Calculated properties

optB88-vdW//rev-vdW-DF2 run on BH2 adsorbed on Ru(0001) precovered with 3.1 Me-amd per nm², 1.59 nm² cell, Me-amd: N,N'-dimethylacetamidinate (remark: the same calculation in rev-vdW-DF2 missed its lab check on clean surfaces) finished: formation energy relative to BH3(g) and H2(g) = -1.91 eV
optB88-vdW//rev-vdW-DF2 run on adsorbed CHOH on Rh(111) (cyclopentadienyl precoverage 1.9 nm⁻²), slab cell with a surface area of 1.57 nm² (remark: the same calculation in rev-vdW-DF2 missed its lab check on clean surfaces) finished: formation energy relative to CH4(g), H2O(g) and H2(g) = 1.22 eV
r²SCAN+rVV10//rev-vdW-DF2 run on Ir(cyclo[CH2CHCHCHCHCH])(MeCp) adsorbed on Ir(100) (remark: the same calculation in rev-vdW-DF2 missed its lab check; a bond is so stretched that an adsorbate may be little more than its pieces; an adsorbate's ring lies on the surface, and has nearly left its metal) finished: energy of formation from Ir(s), CH4(g) and H2(g) = 9.26 eV